Relaxed structures from a DFT study of H2O2 adsorbed on amorphous HfO2 with 6.7 F per nm²

They can include metastable forms and reference structures, such as a clean host or a free molecule. Learned potentials proposed many of the starting structures, and made any amorphous part.

A slab (F8H8Hf28O57), relaxed in r2SCAN+rVV10 with the first 49 atoms held:
101
Lattice="11.0452 0 0 -0.3012 10.8186 0 0 0 30" pbc="T T F"
H 3.936 6.808 5
O 4.146 7.473 5.655
H 0.503 1.544 6.021
H 2.618 3.776 6.006
O 1.034 0.885 6.479
O 1.971 3.436 6.627
H 6.892 8.544 6.691
O 1.544 9.102 6.869
O 9.528 8.735 7.066
Hf 3.057 7.979 7.209
H 4.377 10.627 7.22
O 2.018 6.307 7.3
O 4.565 9.685 7.311
O 6.901 8.257 7.61
Hf -0.088 9.996 7.559
O 10.165 4.413 7.75
Hf 2.333 1.742 7.914
O 4.261 1.958 7.916
Hf 1.026 4.792 7.981
H 6.879 6.044 7.958
O 9.872 0.572 8.287
O 6.962 5.309 8.578
O 7.571 2.533 8.751
Hf 8.725 8.243 8.782
O 1.72 0.124 8.932
Hf 5.617 9.168 9.042
O 1.548 3.061 9.13
Hf 8.717 4.309 9.109
O 3.958 7.954 9.117
Hf 5.618 2.347 9.356
O 9.403 6.454 9.389
O 10.53 9.066 9.431
O 5.564 0.263 9.567
Hf 8.797 1.012 9.78
O 7.66 9.826 9.836
O 0.983 5.385 9.872
O 5.046 4.194 9.951
O 6.887 7.56 9.973
O 9.74 2.813 10.215
Hf 6.206 5.764 10.69
O 1.466 8.172 10.661
Hf 0.733 10.249 10.7
Hf -0.152 6.857 10.828
Hf 0.517 3.438 10.92
O 7.726 4.499 10.956
O 4.279 2.079 11.061
O 6.846 1.814 11.203
Hf 3.387 7.977 11.179
O 5.192 9.052 11.168
O 9.959 0.188 11.263
O 0.987 1.504 11.351
O 4.188 6.144 11.362
Hf 5.144 0.303 11.647
O 10.293 5.045 11.604
O 2.782 10.193 11.582
Hf 7.393 8.705 11.735
Hf 4.02 3.967 11.783
O 9.418 8.129 11.796
O 2.04 4.133 12.186
O 6.895 6.832 12.384
O 6.683 10.457 12.506
Hf 7.38 3.176 12.625
O 5.753 4.347 12.654
O 0.429 9.899 12.723
O 0.39 6.87 12.934
Hf 10.749 1.075 12.992
O -0.047 3.158 13.25
O 2.962 8.089 13.231
O 8.804 1.79 13.31
O 3.764 2.773 13.529
O 4.437 0.149 13.564
Hf 10.264 5.149 13.587
O 8.293 4.745 13.741
Hf 10.132 8.61 13.75
Hf 2.219 10.118 13.761
O 7.891 8.703 13.871
O 1.55 1.185 14.02
Hf 1.879 3.363 14.136
Hf 7.846 0.189 14.165
O 6.435 1.828 14.2
Hf 7.461 6.63 14.28
O 9.563 10.524 14.342
Hf 1.897 6.861 14.411
O 3.254 5.163 14.463
F 5.365 6.961 14.514
O 9.47 6.837 14.616
Hf 4.538 1.684 14.9
O 0.796 5.049 14.852
O 0.958 8.63 14.866
F 3.378 0.063 15.675
F 6.716 5.365 15.764
Hf 4.619 5.549 15.841
F 2.761 2.658 15.872
F 5.078 3.515 15.885
F 6.668 10.45 15.885
F 3.142 7.096 16.071
H 6.815 8.849 16.184
O 7.001 7.88 16.334
O 5.781 7.457 16.993
F 4.283 5.363 17.717
H 6.114 7.159 17.854

A slab (F8H8Hf28O57), relaxed in r2SCAN+rVV10 with the first 49 atoms held:
101
Lattice="11.0452 0 0 -0.3012 10.8186 0 0 0 30" pbc="T T F"
H 3.936 6.808 5
O 4.146 7.473 5.655
H 0.503 1.544 6.021
H 2.618 3.776 6.006
O 1.034 0.885 6.479
O 1.971 3.436 6.627
H 6.892 8.544 6.691
O 1.544 9.102 6.869
O 9.528 8.735 7.066
Hf 3.057 7.979 7.209
H 4.377 10.627 7.22
O 2.018 6.307 7.3
O 4.565 9.685 7.311
O 6.901 8.257 7.61
Hf -0.088 9.996 7.559
O 10.165 4.413 7.75
Hf 2.333 1.742 7.914
O 4.261 1.958 7.916
Hf 1.026 4.792 7.981
H 6.879 6.044 7.958
O 9.872 0.572 8.287
O 6.962 5.309 8.578
O 7.571 2.533 8.751
Hf 8.725 8.243 8.782
O 1.72 0.124 8.932
Hf 5.617 9.168 9.042
O 1.548 3.061 9.13
Hf 8.717 4.309 9.109
O 3.958 7.954 9.117
Hf 5.618 2.347 9.356
O 9.403 6.454 9.389
O 10.53 9.066 9.431
O 5.564 0.263 9.567
Hf 8.797 1.012 9.78
O 7.66 9.826 9.836
O 0.983 5.385 9.872
O 5.046 4.194 9.951
O 6.887 7.56 9.973
O 9.74 2.813 10.215
Hf 6.206 5.764 10.69
O 1.466 8.172 10.661
Hf 0.733 10.249 10.7
Hf -0.152 6.857 10.828
Hf 0.517 3.438 10.92
O 7.726 4.499 10.956
O 4.279 2.079 11.061
O 6.846 1.814 11.203
Hf 3.387 7.977 11.179
O 5.192 9.052 11.168
O 9.962 0.187 11.258
O 0.992 1.504 11.346
O 4.188 6.148 11.362
O 10.29 5.047 11.608
O 2.791 10.201 11.585
Hf 5.142 0.304 11.66
Hf 7.384 8.712 11.738
Hf 4.019 3.969 11.792
O 9.41 8.122 11.8
O 2.035 4.138 12.178
O 6.857 6.84 12.392
O 6.675 10.443 12.531
Hf 7.375 3.166 12.625
O 5.764 4.364 12.654
O 0.433 9.9 12.716
O 0.395 6.867 12.929
Hf 10.757 1.079 12.986
O -0.042 3.159 13.241
O 2.965 8.102 13.229
O 8.815 1.789 13.312
O 3.764 2.795 13.517
O 4.437 0.158 13.594
Hf 10.283 5.137 13.59
Hf 10.14 8.61 13.75
O 8.293 4.742 13.753
Hf 2.22 10.115 13.753
O 7.904 8.682 13.892
O 1.548 1.203 14.02
Hf 1.9 3.347 14.12
Hf 7.883 0.189 14.185
O 6.446 1.818 14.179
Hf 7.5 6.622 14.248
O 9.587 10.522 14.325
O 3.288 5.234 14.393
Hf 1.895 6.87 14.405
O 9.488 6.826 14.616
F 5.486 7.192 14.737
O 0.826 5.044 14.843
Hf 4.573 1.693 14.925
O 0.951 8.635 14.859
F 3.275 0.001 15.658
F 5.197 3.66 15.657
Hf 4.629 5.596 15.779
F 2.842 2.695 15.869
F 6.778 5.654 15.939
F 3.168 7.155 16.037
F 6.977 10.637 16.034
H 6.135 0.553 16.903
O 5.356 1.159 16.979
H 3.844 0.098 17.368
F 4.219 5.363 17.608
O 4.498 0.527 17.955

A slab (F8H8Hf28O57), relaxed in r2SCAN+rVV10 with the first 49 atoms held:
101
Lattice="11.0452 0 0 -0.3012 10.8186 0 0 0 30" pbc="T T F"
H 3.936 6.808 5
O 4.146 7.473 5.655
H 0.503 1.544 6.021
H 2.618 3.776 6.006
O 1.034 0.885 6.479
O 1.971 3.436 6.627
H 6.892 8.544 6.691
O 1.544 9.102 6.869
O 9.528 8.735 7.066
Hf 3.057 7.979 7.209
H 4.377 10.627 7.22
O 2.018 6.307 7.3
O 4.565 9.685 7.311
O 6.901 8.257 7.61
Hf -0.088 9.996 7.559
O 10.165 4.413 7.75
Hf 2.333 1.742 7.914
O 4.261 1.958 7.916
Hf 1.026 4.792 7.981
H 6.879 6.044 7.958
O 9.872 0.572 8.287
O 6.962 5.309 8.578
O 7.571 2.533 8.751
Hf 8.725 8.243 8.782
O 1.72 0.124 8.932
Hf 5.617 9.168 9.042
O 1.548 3.061 9.13
Hf 8.717 4.309 9.109
O 3.958 7.954 9.117
Hf 5.618 2.347 9.356
O 9.403 6.454 9.389
O 10.53 9.066 9.431
O 5.564 0.263 9.567
Hf 8.797 1.012 9.78
O 7.66 9.826 9.836
O 0.983 5.385 9.872
O 5.046 4.194 9.951
O 6.887 7.56 9.973
O 9.74 2.813 10.215
Hf 6.206 5.764 10.69
O 1.466 8.172 10.661
Hf 0.733 10.249 10.7
Hf -0.152 6.857 10.828
Hf 0.517 3.438 10.92
O 7.726 4.499 10.956
O 4.279 2.079 11.061
O 6.846 1.814 11.203
Hf 3.387 7.977 11.179
O 5.192 9.052 11.168
O 9.99 0.179 11.244
O 1.017 1.501 11.358
O 4.184 6.155 11.359
O 10.279 5.035 11.602
O 2.826 10.212 11.61
Hf 5.118 0.311 11.694
Hf 7.362 8.72 11.739
Hf 4.018 3.979 11.784
O 9.394 8.115 11.777
O 2.031 4.16 12.179
O 6.846 6.848 12.391
Hf 7.414 3.178 12.591
O 5.778 4.373 12.62
O 6.626 10.439 12.564
O 0.444 9.878 12.711
O 0.383 6.848 12.912
Hf 10.778 1.069 12.988
O -0.023 3.146 13.236
O 2.93 8.096 13.222
O 8.857 1.786 13.265
O 3.767 2.836 13.504
Hf 10.275 5.12 13.584
O 4.379 0.23 13.744
Hf 10.113 8.592 13.724
Hf 2.225 10.11 13.737
O 8.285 4.745 13.768
O 7.907 8.685 13.88
O 1.566 1.17 14.066
O 6.534 1.92 14.105
Hf 1.914 3.33 14.126
Hf 7.912 0.197 14.185
Hf 7.492 6.628 14.249
O 9.604 10.511 14.319
O 3.307 5.261 14.43
Hf 1.878 6.832 14.386
O 9.477 6.816 14.6
F 5.467 7.248 14.721
O 0.823 5.03 14.832
Hf 4.758 1.883 14.934
O 0.848 8.548 14.876
F 5.274 3.777 15.71
Hf 4.613 5.709 15.823
F 2.875 2.755 15.851
O 2.768 10.028 15.871
F 6.771 5.767 15.984
F 6.926 10.769 15.958
F 3.1 7.178 16.054
H 3.447 10.597 16.342
H 1.149 9.297 16.381
F 4.697 0.887 16.636
O 1.71 9.956 16.86
F 4.236 5.45 17.655
